Computed values

At the HISS level, the (100) face of La4GaSb [C2/c, no. 15] (8.2 Å thick layer) shows a density of states N(E) averaged over approximately EF ± 0.2 eV of 1.012 states/eV per atom.

At the DFT-r2SCAN level, the (010) surface of PdNiTe [Pnma] (7.5 Å film) shows a density of states N(E) averaged over approximately EF ± 0.2 eV of 0.695 states/eV per atom.

At the DFT-r2SCAN level, the (110) face of La2PdIn2 [C2/m, no. 12] (11.2 Å thick layer) shows a density of states N(E) averaged over approximately EF ± 0.2 eV of 0.778 states/eV per atom.

At the DFT-r2SCAN level, Mg4Pt2Ag [R-3m, no. 166] shows a density of states N(E) averaged over approximately EF ± 0.2 eV of 0.338 states/eV per atom.

According to DFT-r2SCAN, the (110) face of Sr2Pd3 [Cmce, no. 64] (7.2 Å thick layer) has a density of states N(E) averaged over approximately EF ± 0.2 eV of 0.399 states/eV per atom.

According to r2SCAN+SOC, the (100) face of SrRuIrGa2 [I-4m2, no. 119] (10.6 Å thick layer) has a density of states N(E) averaged over approximately EF ± 0.2 eV of 0.655 states/eV per atom.

At the WC level, the (110) surface of VAgAl2 [P4/mmm] (9.7 Å film) shows a density of states N(E) averaged over approximately EF ± 0.2 eV of 0.436 states/eV per atom.

At the DFT-HSE06 level, the (11-20) face of CrRu3 [P-6m2, no. 187] (8.0 Å thick layer) shows a density of states N(E) averaged over approximately EF ± 0.2 eV of 0.668 states/eV per atom.

According to DFT-r2SCAN, the (110) face of Ti5Ru4Rh [P4/mmm, no. 123] (6.5 Å thick layer) has a density of states N(E) averaged over approximately EF ± 0.2 eV of 0.699 states/eV per atom.

According to r2SCAN+rVV10+SOC, the (11-20) surface of Ti2WMoC4 [R3m] (7.6 Å film) has a density of states N(E) averaged over approximately EF ± 0.2 eV of 0.387 states/eV per atom.

At the v2-sregTM level, the (101) face of Sc2Ge [P4/nmm, no. 129] (10.6 Å thick layer) shows a density of states N(E) averaged over approximately EF ± 0.2 eV of 1.307 states/eV per atom.

At the OFR2 level, Ba2Ag6In [P-3m1, no. 164] shows a density of states N(E) averaged over approximately EF ± 0.2 eV of 0.453 states/eV per atom.

According to DFT-HSE06, the (11-20) face of Cd5S4Se [R-3m, no. 166] (5.8 Å thick layer) has a density of states N(E) averaged over approximately EF ± 0.2 eV of 0.138 states/eV per atom.

According to DFT-PBEsol, the (110) face of CrNiN2 [I-42d, no. 122] (7.6 Å thick layer) has a density of states N(E) averaged over approximately EF ± 0.2 eV of 0.519 states/eV per atom, a spin polarization around the Fermi energy of 13.55 % and a maximum site-projected spin moment of 0.489 Bohr magnetons.

According to DFT-PBEsol, D019 MoIr3 has a density of states N(E) averaged over approximately EF ± 0.2 eV of 0.580 states/eV per atom.

According to optPBE-vdW, the (100) face of CaRhCoP2 [I-4m2, no. 119] (5.8 Å thick layer) has a density of states N(E) averaged over approximately EF ± 0.2 eV of 0.531 states/eV per atom and a maximum site-projected spin moment of 0.000 Bohr magnetons.

At the DFT-PBEsol level, the (100) surface of CaCoSi [P4/nmm] (13.5 Å film) shows a density of states N(E) averaged over approximately EF ± 0.2 eV of 0.754 states/eV per atom.

According to DFT-r2SCAN, the (101) surface of TaNb2O6 [P42/mnm] (8.6 Å film) has a density of states N(E) averaged over approximately EF ± 0.2 eV of 0.379 states/eV per atom.

At the DFT-r2SCAN level, the (100) surface of TaPd2Cu [I4/mmm] (3.8 Å film) shows a density of states N(E) averaged over approximately EF ± 0.2 eV of 1.231 states/eV per atom.

At the vdW-DF3-opt2 level, the (010) face of LaYFe2CGe2 [Cm, no. 8] (4.0 Å thick layer) shows a density of states N(E) averaged over approximately EF ± 0.2 eV of 0.748 states/eV per atom.

According to DFT-r2SCAN, Pt3NiAl5 [P3m1, no. 156] has a density of states N(E) averaged over approximately EF ± 0.2 eV of 0.461 states/eV per atom.

At the DFT-r2SCAN level, a (110) film of TiRu2Si (about 15 Å thick) shows a density of states N(E) averaged over approximately EF ± 0.2 eV of 0.273 states/eV per atom.

According to r2SCAN+SOC, the (111) surface of Hf6Al2N [Fm-3m] (5.0 Å film) has a density of states N(E) averaged over approximately EF ± 0.2 eV of 1.065 states/eV per atom.

According to r2SCAN+SOC, the (100) surface of AgBiSTe [P4/nmm] (7.0 Å film) has a density of states N(E) averaged over approximately EF ± 0.2 eV of 0.164 states/eV per atom.

According to WC, the (100) face of TaNb6Mo2 [C2/m, no. 12] (9.7 Å thick layer) has a density of states N(E) averaged over approximately EF ± 0.2 eV of 1.006 states/eV per atom.

At the mBEEF level, the (100) face of Ru2PtCuAl2 [Cmmm, no. 65] (8.3 Å thick layer) shows a density of states N(E) averaged over approximately EF ± 0.2 eV of 0.884 states/eV per atom.

At the DFT-PBEsol level, the (111) face of alpha′-Ag3In [Pm-3m, no. 221] (7.2 Å thick layer) (remark: doubtful: the k-mesh, or the interpolation on it, may be too coarse) shows a density of states N(E) averaged over approximately EF ± 0.2 eV of 0.499 states/eV per atom.

At the DFT-HSE06 level, the (11-20) face of SrPdP [P-6m2, no. 187] (10.2 Å thick layer) shows a density of states N(E) averaged over approximately EF ± 0.2 eV of 0.419 states/eV per atom.

According to DFT-PBEsol, Mn3Fe2Co2 [R3m, no. 160] has a density of states N(E) averaged over approximately EF ± 0.2 eV of 1.467 states/eV per atom.

According to DFT (LDA), the (010) face of AgCu5 [Cmmm, no. 65] (10.9 Å thick layer) has a density of states N(E) averaged over approximately EF ± 0.2 eV of 0.257 states/eV per atom.

According to DFT (LDA), the (11-20) face of IrB3 [P-6m2, no. 187] (7.3 Å thick layer) has a density of states N(E) averaged over approximately EF ± 0.2 eV of 0.413 states/eV per atom.

According to DFT-HSE06, the (101) face of FeCo4 [I4/m, no. 87] (7.6 Å thick layer) has a density of states N(E) averaged over approximately EF ± 0.2 eV of 0.266 states/eV per atom, a spin polarization around the Fermi energy of 2.18 % and a maximum site-projected spin moment of 3.348 Bohr magnetons.